Simulation summary

crystal, space group, case, method, remark, result
4H-silicon carbide, -, "Be_Si-F_C pair, 4H polytype, charge 0, spin 1/2, on the hexagonal site of Si and the quasi-cubic site of C, about C1 symmetry, nucleus: F with 2 Si at 1.85 Å, part of the defect, 2.58 Å from the atom with the most spin", PBEsol on HSE06 geometries, this charge is never the stable one; in a test radical the isotropic part was over 25% off the all-electron value, ¹⁹F isotropic hyperfine interaction A_iso 1504 MHz; ¹⁹F axial hyperfine parameter (A∥ − a_iso)/2 49.9 MHz
theta-aluminium oxide, "C2/m, #12", "F_O-F_O pair, charge -1, spin 1/2, on the O site with 3 Al at a mean 1.83 Å and the O site with 3 Al at a mean 1.79 Å, about C1 symmetry, nucleus: F with 3 Al at 1.96 to 2.02 Å and 1 F at 2.14 Å, part of the defect, 1.98 Å from the atom with the most spin", PBEsol on HSE06 geometries, in a test radical the isotropic part was over 25% off the all-electron value, ¹⁹F isotropic hyperfine interaction A_iso 165 MHz; ¹⁹F axial hyperfine parameter (A∥ − a_iso)/2 22.8 MHz
HfZrO4, Pc, "F on O's site next to F on O's site, polar orthorhombic phase, Hf and Zr in alternate (001) planes, charge +1, spin 1/2, on the O site with 1 Hf and 2 Zr at a mean 2.11 Å and the O site with 2 Hf and 1 Zr at a mean 2.11 Å, about C1 symmetry, nucleus: F with 2 Zr at 2.18 to 2.30 Å, 1 Hf at 2.23 Å and 1 O at 2.47 Å, part of the defect, 2.18 Å from the atom with the most spin", HSE06 hybrid DFT, this charge is never the stable one; in a test radical the isotropic part was over 25% off the all-electron value, ¹⁹F isotropic hyperfine interaction A_iso -0.82 MHz; ¹⁹F axial hyperfine parameter (A∥ − a_iso)/2 13.8 MHz
GaN (gallium(III) nitride), -, "B_Ga-F_i pair, charge 0, spin 1/2, about Cs symmetry, nucleus: F with 1 B at 1.38 Å, part of the defect, 2.0 Å from the atom with the most spin", HSE06 hybrid DFT, in a test radical the isotropic part was over 25% off the all-electron value, ¹⁹F isotropic hyperfine interaction A_iso 990 MHz; ¹⁹F axial hyperfine parameter (A∥ − a_iso)/2 103 MHz
anatase titania, -, "F_O-Y_Ti pair, charge +1, spin 1/2, about C2v symmetry, nucleus: F with 2 Ti at 2.16 to 2.18 Å and 1 Y at 2.22 Å, part of the defect, 4.55 Å from the atom with the most spin", PBEsol on HSE06 geometries, "a lower, rearranged state exists; in a test radical the isotropic part was over 25% off the all-electron value", ¹⁹F isotropic hyperfine interaction A_iso -3.89 MHz; ¹⁹F axial hyperfine parameter (A∥ − a_iso)/2 -0.16 MHz
cubic Y2O3, Ia-3, "F on O's site next to F on O's site, charge -1, spin 1/2, about C1 symmetry, nucleus: F with 4 Y at 2.33 to 2.42 Å, 1 F at 2.49 Å and 4 O at 2.58 to 2.65 Å, part of the defect, 4.5 Å from the atom with the most spin", DD-PBE0 on HSE06 geometries, -, ¹⁹F isotropic hyperfine interaction A_iso -0.01 MHz; ¹⁹F axial hyperfine parameter (A∥ − a_iso)/2 0.32 MHz; Voronoi spin population of the atom 0.000 electrons
A-type lanthanum(III) oxide, -, "F_O-Vac_La pair, charge -3, spin 1/2, on the O site with 4 La at a mean 2.39 Å, about Cs symmetry, nucleus: F with 3 La at 2.48 to 2.49 Å, part of the defect, 2.48 Å from the atom with the most spin", HSE06 hybrid DFT, in a test radical the isotropic part was over 25% off the all-electron value, ¹⁹F isotropic hyperfine interaction A_iso 22.3 MHz; ¹⁹F axial hyperfine parameter (A∥ − a_iso)/2 26.9 MHz
MgO (magnesia), -, "F_O-H_i pair, charge +1, spin 1/2, about C3v symmetry, nucleus: F with 1 H at 1.98 Å and 3 Mg at 2.05 Å, part of the defect, 1.98 Å from the atom with the most spin", DD-PBE0 on HSE06 geometries, this charge is never the stable one, ¹⁹F isotropic hyperfine interaction A_iso 543 MHz; ¹⁹F axial hyperfine parameter (A∥ − a_iso)/2 92.8 MHz; Voronoi spin population of the atom 0.048 electrons